First-principles data

## trigonal Mg<sub>2</sub>O<sub>3</sub>V [P-3m1], temperature: 300
Boltzmann equation in the hybrid HSE06 results
mean frequency-normalised phonon linewidth at room temperature from HSE06 Boltzmann transport: 0.63 %
ratio of coherences' conductivity κ<sub>C</sub> to total lattice thermal conductivity at room temperature (Boltzmann equation, HSE06): 0.82 %